DFT results

YScRhCu (space group No. 216); r2SCAN; real dielectric function ε1(633 nm) -1.2; dielectric loss factor ε″ at 633 nm wavelength 9.7